DFT results

At the ωB97M-V/C-PCM//B3LYP-D4 level, the aqueous cleavage of the Si-Si bond of SiH2(OH)-SiH2CH3 (a cluster model of carbon-doped silicon) by OH⁻ (3 further explicit waters, etchant at 1 mol/L, associative path) (remark: this method missed its lab check) shows an overall free-energy barrier ΔG‡ (25 °C, largest climb from the reactants or any earlier minimum) of 48.7 kJ mol⁻¹ and a log10 k (Eyring, per bond, k in s⁻¹, 25 °C, 1 M etchant) of 4.3.
According to ωB97M-V/SMD//B3LYP-D4, the aqueous cleavage of the Si-Si bond of SiH2(OH)-Si(OH)3 (a cluster model of silicon) by HF2⁻ (3 further explicit waters, etchant at 1 mol/L, associative path) (remark: this method missed its lab check; B3LYP-D4 and ωB97M-V disagree, so the saddle may be misplaced) has an overall free-energy barrier ΔG‡ (25 °C, largest climb from the reactants or any earlier minimum) of 73.0 kJ mol⁻¹, a log10 k (Eyring, per bond, k in s⁻¹, 25 °C, 1 M etchant) of 0.0 and a log10 k_Eyring (second order, per bond, k in L mol⁻¹ s⁻¹, dilute limit, 25 °C) of 0.0.
At the ωB97M-V/C-PCM//B3LYP-D4 level, Ge–H oxidation in Ge(GeH3)2(SiH3)–H (SiGe model cluster) by HO2⁻(aq) (single-step oxidation in 1 M etchant, 3 extra water molecules treated explicitly) (remark: this method missed its lab check; B3LYP-D4 and ωB97M-V disagree, so the saddle may be misplaced; probably too high, as this functional overestimates saddles with a long O-O bond; ωB97M-V's barriers for Ge and SiGe are far above those from measured etch rates) shows an overall free-energy barrier ΔG‡ (25 °C, largest climb from the reactants or any earlier minimum) of 134.0 kJ mol⁻¹ and a log10 k (Eyring, per bond, k in s⁻¹, 25 °C, 1 M etchant) of -10.7.
According to r2SCAN-D4/SMD//B3LYP-D4, the cleavage of the Si-N bond in Si(NH2)F2-NHSiH3 (a Si3N4 model cluster) by aqueous F⁻ (plus 3 explicit H2O, etchant conc. 1 M, proceeding associatively) (remark: this method missed its lab check; ωB97M-V's Si-N barriers are far below those from measured etch rates) has a ΔG‡ at 25 °C (maximum rise in G from the reactants or any prior on- or off-path minimum) of 61.1 kJ mol⁻¹ and a log10 k (Eyring, per bond, k in s⁻¹, 25 °C, 1 M etchant) of 2.1.
According to ωB97M-V/SMD//B3LYP-D4, the aqueous cleavage of the Si-C bond of SiF-CH2 at a corner of the cage Si4(CH2)6, whose other corners bear H (a cluster model of SiC) by acid hydrolysis with H3O⁺ (1 M etchant, 3 more waters treated explicitly, direct channel with no intermediate adduct, distinct from the lowest-lying path found) (remark: this method missed its lab check; rough, as a constrained structure stands in for a saddle; probably too high, as the hydronium must stay beside the bond) has an overall free-energy barrier ΔG‡ (25 °C, largest climb from the reactants or any earlier minimum) of 190.2 kJ mol⁻¹.
According to ωB97M-V/C-PCM//B3LYP-D4, the aqueous cleavage of the Ge-Ge bond of Ge(GeH3)2(OH)-GeH3 (a cluster model of germanium) by F⁻ (3 further explicit waters, etchant at 1 mol/L, direct path with no adduct) (remark: this method missed its lab check; ωB97M-V's barriers for Ge and SiGe are far above those from measured etch rates) has an overall free-energy barrier ΔG‡ (25 °C, largest climb from the reactants or any earlier minimum) of 123.1 kJ mol⁻¹ and a log10 k (Eyring, per bond, k in s⁻¹, 25 °C, 1 M etchant) of -8.8.
At the ωB97M-V/SMD//B3LYP-D4 level, the aqueous cleavage of the Si-O bond of Si(OH)3-OAl(OH)3⁻ (a cluster model of a silicate of Al) by HF (plus 3 explicit H2O, etchant conc. 1 M, proceeding associatively) (remark: this method missed its lab check; the metal has fewer neighbors than in many solids, so may react far more easily than its film; the metal may hold too few waters; forms with a further bridge, which can be much lower, were left out) shows an overall free-energy barrier ΔG‡ (25 °C, largest climb from the reactants or any earlier minimum) of 62.6 kJ mol⁻¹ and a log10 k (Eyring, per bond, k in s⁻¹, 25 °C, 1 M etchant) of 1.8.
At the ωB97M-V/C-PCM//B3LYP-D4 level, Si-F bond breaking in Si(OH)3-F (etchant: H3PO4, solvent: water) (plus 3 explicit H2O, etchant conc. 1 M, proceeding associatively) (remark: this method missed its lab check) shows an overall free-energy barrier ΔG‡ (25 °C, largest climb from the reactants or any earlier minimum) of 71.1 kJ mol⁻¹ and a log10 k (Eyring, per bond, k in s⁻¹, 25 °C, 1 M etchant) of 0.3.
At the PBE0-D3(BJ)/SMD//B3LYP-D4 level, the aqueous cleavage of the Si-C bond of Si(CH2SiH3)2(OH)-CH2SiH3 (a cluster model of SiC or SiCO) by OH⁻ (3 further explicit waters, etchant at 1 mol/L, associative path) (remark: this method missed its lab check) shows an overall free-energy barrier ΔG‡ (25 °C, largest climb from the reactants or any earlier minimum) of 125.9 kJ mol⁻¹ and a log10 k (Eyring, per bond, k in s⁻¹, 25 °C, 1 M etchant) of -9.3.
According to PBE0-D3(BJ)/SMD//B3LYP-D4, NH3 attack on a Si(OSiH3)(OH)2-OSiH3 cluster representing SiO2 with Si–O bond rupture in aqueous medium (3 additional explicit waters, etchant concentration 1 mol/L, associative mechanism, alternative to the lowest-energy path located) (remark: this method missed its lab check) has an overall free-energy barrier ΔG‡ (25 °C, largest climb from the reactants or any earlier minimum) of 115.6 kJ mol⁻¹.
According to r2SCAN-D4/SMD//B3LYP-D4, Si–Si oxidation by HO2⁻(aq) in silicon modeled as the Si(SiH3)F2-SiH3 cluster (reactants plus 3 explicit H2O, etchant conc. 1 M, multistep oxidative route) (remark: this method missed its lab check) has an overall free-energy barrier ΔG‡ (25 °C, largest climb from the reactants or any earlier minimum) of 20.9 kJ mol⁻¹ and a log10 k (Eyring, per bond, k in s⁻¹, 25 °C, 1 M etchant) of 9.1.
According to PBE0-D3(BJ)/SMD//B3LYP-D4, the aqueous cleavage of the Ge-S bond of Ge(OH)3-SGeH3 (a cluster model of sulfur-passivated germanium) by HF2⁻ (plus 3 explicit H2O, etchant conc. 1 M, proceeding associatively) (remark: this method missed its lab check) has an overall free-energy barrier ΔG‡ (25 °C, largest climb from the reactants or any earlier minimum) of 57.8 kJ mol⁻¹ and a log10 k (Eyring, per bond, k in s⁻¹, 25 °C, 1 M etchant) of 2.7.
According to DLPNO-CCSD(T)/CBS//B3LYP-D4 plus ωB97M-V/SMD solvation, Si–C bond cleavage in the SiC or SiCO cluster model Si(OH)3-CH2SiH3 by OH⁻ in aqueous solution (plus 2 explicit H2O, etchant conc. 1 M, proceeding associatively) (remark: this method missed its lab check) has an overall free-energy barrier ΔG‡ (25 °C, largest climb from the reactants or any earlier minimum) of 97.3 kJ mol⁻¹ and a log10 k (Eyring, per bond, k in s⁻¹, 25 °C, 1 M etchant) of -4.3.
According to r2SCAN-D4/SMD//B3LYP-D4, aqueous-phase scission of the silicon–oxygen bond in Si(OH)F2-OSiH3 (a molecular model for SiO2) by the F⁻ ion (1 further explicit water, etchant at 1 mol/L, associative path) (remark: this method missed its lab check; with so few waters the separated reactants lie too high, so the etchant seems too reactive) has an overall free-energy barrier ΔG‡ (25 °C, largest climb from the reactants or any earlier minimum) of 71.9 kJ mol⁻¹ and a log10 k (Eyring, per bond, k in s⁻¹, 25 °C, 1 M etchant) of 0.2.
At the ωB97M-V/SMD//B3LYP-D4 level, the aqueous cleavage of the Si-Si bond of Si(SiH3)(CH3)(OH)-SiH3 (a cluster model of silicon with carbon) by OH⁻ (plus 3 explicit H2O, etchant conc. 1 M, proceeding associatively) (remark: this method missed its lab check; B3LYP-D4 and ωB97M-V disagree, so the saddle may be misplaced) shows an overall free-energy barrier ΔG‡ (25 °C, largest climb from the reactants or any earlier minimum) of 52.8 kJ mol⁻¹, a log10 k (Eyring, per bond, k in s⁻¹, 25 °C, 1 M etchant) of 3.5 and a log10 k_Eyring (second order, per bond, k in L mol⁻¹ s⁻¹, dilute limit, 25 °C) of 5.0.
At the LC-ωPBE-D3(BJ)/SMD//B3LYP-D4 level, H3PO4 attack on a Hf(OH)3-OHf(OH)3 cluster representing HfO2 with Hf–O bond rupture in aqueous medium (3 additional explicit water molecules, 1 M etchant, pathway in which the metal first binds the incoming group) (remark: this method missed its lab check; a lower path may exist; the metal has fewer neighbors than in many solids, so may react far more easily than its film; the metal may hold too few waters; ωB97M-V's barriers on metals are below measured ones; forms with a further bridge, which can be much lower, were left out) shows a ΔG‡ at 25 °C (maximum rise in G from the reactants or any prior on- or off-path minimum) of 50.8 kJ mol⁻¹ and a log10 k (Eyring, per bond, k in s⁻¹, 25 °C, 1 M etchant) of 3.9.
At the r2SCAN-D4/SMD//B3LYP-D4 level, the aqueous cleavage of the Ge-F bond of Ge(OH)3-F by OH⁻ (3 further explicit waters, etchant at 1 mol/L, associative path) (remark: this method missed its lab check) shows an overall free-energy barrier ΔG‡ (25 °C, largest climb from the reactants or any earlier minimum) of 21.8 kJ mol⁻¹ and a log10 k (Eyring, per bond, k in s⁻¹, 25 °C, 1 M etchant) of 9.0.
At the LC-ωPBE-D3(BJ)/SMD//B3LYP-D4 level, neutral hydrolysis of the Ge-F bond of [GeF4-F]⁻ in water (associative reaction in pure water with 3 more waters included explicitly) (remark: this method missed its lab check) shows an overall free-energy barrier ΔG‡ (25 °C, largest climb from the reactants or any earlier minimum) of 59.4 kJ mol⁻¹ and a decadic logarithm of the Eyring–Polanyi rate per bond in s⁻¹ at 25 °C in neat water of 2.4.
According to ωB97M-V/C-PCM//B3LYP-D4, cleavage by F⁻ in water of the Si–N bond of a corner Si(OH)-NH unit in the silicon nitride cage cluster Si4(NH)6 with its remaining corners capped by H (3 additional explicit waters, etchant concentration 1 mol/L, associative mechanism, alternative to the lowest-energy path located) (remark: this method missed its lab check; ωB97M-V's Si-N barriers are far below those from measured etch rates) has an overall free-energy barrier ΔG‡ (25 °C, largest climb from the reactants or any earlier minimum) of 56.1 kJ mol⁻¹.
At the ωB97M-V/SMD//B3LYP-D4 level, Y-O bond breaking by HF(aq) plus H3O⁺(aq) in Y2O3 modeled as an Y(OH)2(H2O)-OY(OH)2(H2O) cluster (with 3 extra waters treated explicitly, 1 mol L⁻¹ preassembled etchant, metal first coordinates the incoming group) (remark: this method missed its lab check; rough, as its top isn't a saddle; the metal has fewer neighbors than in many solids, so may react far more easily than its film; the metal may hold too few waters; ωB97M-V's barriers on metals are below measured ones; forms with a further bridge, which can be much lower, were left out) shows an overall free-energy barrier ΔG‡ (25 °C, largest climb from the reactants or any earlier minimum) of 39.0 kJ mol⁻¹ and a log10 of the Eyring rate constant per bond (s⁻¹) at 25 °C and 1 M preassociated etchant of 6.0.
According to LC-ωPBE-D3(BJ)/SMD//B3LYP-D4, the Si–N scission of a water-solvated silicon nitride cluster (Si(NH2)3-NHSi(NH2)3) by HF in combination with the H3O⁺ cation (1 M pre-complexed etchant, +3 explicit H2O, associative route) (remark: this method missed its lab check; probably overstates the barrier, as another protonated group would leave first; ωB97M-V's Si-N barriers are far below those from measured etch rates) has an overall free-energy barrier ΔG‡ (25 °C, largest climb from the reactants or any earlier minimum) of 54.7 kJ mol⁻¹ and a log10 of the Eyring rate constant per bond (s⁻¹) at 25 °C and 1 M preassociated etchant of 3.2.
According to ωB97M-V/C-PCM//B3LYP-D4, the cleavage of the Ge–O bond by HF in water for the GeF3-OSiH3 cluster model of oxidized SiGe (explicit solvation by 3 further H2O, 1 mol/L etchant, second pathway other than the lowest identified, proceeding associatively) (remark: this method missed its lab check; rough, as a constrained structure stands in for a saddle) has an overall free-energy barrier ΔG‡ (25 °C, largest climb from the reactants or any earlier minimum) of 47.2 kJ mol⁻¹.
At the r2SCAN-D4/SMD//B3LYP-D4 level, the aqueous cleavage of the Ge-H bond of Ge(GeH3)(OH)2-H (a cluster model of germanium) by OH⁻ (3 further explicit waters, etchant at 1 mol/L, an alternative to the lowest path found, associative path) (remark: this method missed its lab check; ωB97M-V's barriers for Ge and SiGe are far above those from measured etch rates) shows an overall free-energy barrier ΔG‡ (25 °C, largest climb from the reactants or any earlier minimum) of 85.3 kJ mol⁻¹.
At the LC-ωPBE-D3(BJ)/SMD//B3LYP-D4 level, the aqueous cleavage of the Si-H bond of Si(SiH3)F2-H (a cluster model of silicon) by water (3 further explicit waters, in pure water, an alternative to the lowest path found, associative path) (remark: this method missed its lab check) shows an overall free-energy barrier ΔG‡ (25 °C, largest climb from the reactants or any earlier minimum) of 67.3 kJ mol⁻¹.
According to PBE0-D3(BJ)/SMD//B3LYP-D4, the aqueous cleavage of the Si-O bond of Si(CH(CH3)2)(OH)2-OSiH3 (a cluster model of a low-k film or a silane's monolayer) by OH⁻ (plus 3 explicit H2O, etchant conc. 1 M, proceeding associatively) (remark: this method missed its lab check) has an overall free-energy barrier ΔG‡ (25 °C, largest climb from the reactants or any earlier minimum) of 64.4 kJ mol⁻¹ and a log10 k (Eyring, per bond, k in s⁻¹, 25 °C, 1 M etchant) of 1.5.
According to PBE0-D3(BJ)/SMD//B3LYP-D4, the aqueous oxidation of the Si-H bond of SiH(GeH3)2-H (a cluster model of SiGe) by HO2⁻ (3 further explicit waters, etchant at 1 mol/L, multistep oxidation) (remark: this method missed its lab check) has an overall free-energy barrier ΔG‡ (25 °C, largest climb from the reactants or any earlier minimum) of 72.6 kJ mol⁻¹ and a log10 k (Eyring, per bond, k in s⁻¹, 25 °C, 1 M etchant) of 0.1.
At the ωB97M-V/SMD//B3LYP-D4 level, the aqueous cleavage of the Hf-O bond of Hf(OH)3-OHf(OH)3 (a cluster model of HfO2) by H2PO4⁻ (3 further explicit waters, etchant at 1 mol/L, a path on which the metal first binds the new group) (remark: this method missed its lab check; the metal has fewer neighbors than in many solids, so may react far more easily than its film; the metal may hold too few waters; ωB97M-V's barriers on metals are below measured ones; forms with a further bridge, which can be much lower, were left out) shows an overall free-energy barrier ΔG‡ (25 °C, largest climb from the reactants or any earlier minimum) of 73.1 kJ mol⁻¹ and a log10 k (Eyring, per bond, k in s⁻¹, 25 °C, 1 M etchant) of 0.0.
At the r2SCAN-D4/SMD//B3LYP-D4 level, the aqueous cleavage of the Si-O bond of Si(CH3)3-OSi(CH3)2(OSi(CH3)3) by acid hydrolysis with H3O⁺ (3 further explicit waters, etchant at 1 mol/L, direct path with no adduct) (remark: this method missed its lab check; probably too high, as the hydronium must stay beside the bond) shows an overall free-energy barrier ΔG‡ (25 °C, largest climb from the reactants or any earlier minimum) of 94.7 kJ mol⁻¹ and a log10 k (Eyring, per bond, k in s⁻¹, 25 °C, 1 M etchant) of -3.8.
According to ωB97M-V/SMD//B3LYP-D4, Ge–H bond cleavage in the germanium cluster model Ge(GeH3)(OH)2-H by HF2⁻ in aqueous solution (plus 3 explicit H2O, etchant conc. 1 M, proceeding associatively) (remark: this method missed its lab check; ωB97M-V's barriers for Ge and SiGe are far above those from measured etch rates) has an overall free-energy barrier ΔG‡ (25 °C, largest climb from the reactants or any earlier minimum) of 113.6 kJ mol⁻¹, a log10 k (Eyring, per bond, k in s⁻¹, 25 °C, 1 M etchant) of -7.1 and a log10 k_Eyring (second order, per bond, k in L mol⁻¹ s⁻¹, dilute limit, 25 °C) of -7.1.
At the r2SCAN-D4/SMD//B3LYP-D4 level, the aqueous oxidation of the Si-Ge bond of Si(SiH3)2(OH)-GeH3 (a cluster model of SiGe) by HO2⁻ (3 further explicit waters, etchant at 1 mol/L, multistep oxidation) (remark: this method missed its lab check; ωB97M-V's barriers for Ge and SiGe are far above those from measured etch rates) shows an overall free-energy barrier ΔG‡ (25 °C, largest climb from the reactants or any earlier minimum) of 18.4 kJ mol⁻¹ and a log10 k (Eyring, per bond, k in s⁻¹, 25 °C, 1 M etchant) of 9.6.
At the PBE0-D3(BJ)/SMD//B3LYP-D4 level, the aqueous cleavage of the Si-O bond of SiF3-OSiH3 (a cluster model of SiO2) by NH3 (3 further explicit waters, etchant at 1 mol/L, associative path) (remark: this method missed its lab check) shows a ΔG‡ at 25 °C (maximum rise in G from the reactants or any prior on- or off-path minimum) of 81.6 kJ mol⁻¹ and a log10 k (Eyring, per bond, k in s⁻¹, 25 °C, 1 M etchant) of -1.5.
At the DLPNO-CCSD(T)/CBS//B3LYP-D4 plus ωB97M-V/SMD solvation level, the aqueous cleavage of the Ge-H bond of GeH(SiH3)2-H (a cluster model of SiGe) by water (3 further explicit waters, in pure water, direct path with no adduct) (remark: this method missed its lab check; ωB97M-V's barriers for Ge and SiGe are far above those from measured etch rates) shows an overall free-energy barrier ΔG‡ (25 °C, largest climb from the reactants or any earlier minimum) of 210.4 kJ mol⁻¹ and a decadic logarithm of the Eyring–Polanyi rate per bond in s⁻¹ at 25 °C in neat water of -24.1.